Calculated properties

| Formula | Space group | System | Functional | Remark | Result |
|---|---|---|---|---|---|
| LuZn<sub>12</sub> | C2/m | - | r2SCAN meta-GGA | - | average DOS within approximately ±0.4 eV of the Fermi level 0.203 states/eV per atom |
| TaTi2C2Si | P-3m1 | neutral Ti-on-Si antisite, 48-atom cell | GGA-PBEsol | - | average DOS within approximately ±0.4 eV of the Fermi level 0.341 states/eV per atom |
| Nb<sub>2</sub>W<sub>2</sub>S<sub>7</sub>Te | P3m1 | neutral O<sub>i</sub> defect, 36-atom simulation cell | rVV10 | - | average DOS within approximately ±0.4 eV of the Fermi level 0.403 states/eV per atom |
| Hf2Ge | I4/mcm | Bi substituting for Hf, 1 in 16 | GGA-PBEsol | - | average DOS within approximately ±0.4 eV of the Fermi level 0.450 states/eV per atom |
| Ti<sub>2</sub>CoCu<sub>3</sub>Al<sub>2</sub> | Pm | neutral Ti<sub>Al</sub> defect (5-fold site), 32-atom simulation cell | r2SCAN meta-GGA | - | average DOS within approximately ±0.4 eV of the Fermi level 0.672 states/eV per atom |
| ScZr<sub>3</sub>Pd<sub>12</sub> | P4/mmm | neutral Va<sub>Zr</sub> defect (site 2 of 2), 32-atom simulation cell | BEEF-vdW | - | average DOS within approximately ±0.4 eV of the Fermi level 0.509 states/eV per atom |
| Hf<sub>3</sub>InN | Cmcm | - | OFR2 | - | average DOS within approximately ±0.4 eV of the Fermi level 0.495 states/eV per atom |
| Sn5Ge7 | P2 | - | optB88-vdW | - | average DOS within approximately ±0.4 eV of the Fermi level 0.086 states/eV per atom |
| Sc<sub>2</sub>Cu<sub>2</sub>Bi | P4/mbm | - | r²SCAN+rVV10 | - | average DOS within approximately ±0.4 eV of the Fermi level 0.494 states/eV per atom |
| HfZrTiNi<sub>4</sub>As<sub>2</sub>P<sub>2</sub> | Pm | - | HSE06 hybrid DFT | doubtful: the average over energy may be far from the value at the Fermi level itself, and can even change the other way | average DOS within approximately ±0.4 eV of the Fermi level 0.178 states/eV per atom |
| BaScIrO6 | P312 | neutral Ir interstitial, 27-atom cell | HSE06 hybrid DFT | - | average DOS within approximately ±0.4 eV of the Fermi level 0.003 states/eV per atom; M<sub>tot</sub> per cell 9 μ_B; maximum local spin moment 1.456 μ_B |
| Ta3FeS6 | P6322 | Mn substituting for Fe, 1 in 4 | GGA-PBEsol | - | average DOS within approximately ±0.4 eV of the Fermi level 0.342 states/eV per atom; spin polarization near E<sub>F</sub> 12.18 %; M<sub>tot</sub> per cell 6.384 μ_B; maximum local spin moment 3.832 μ_B |